Computed values

PET-OMat-S (machine-learned potential) gives the Mg(In) defect in Heusler Au2InLu (substitution level 1/8) a substitution energy of -0.72 eV.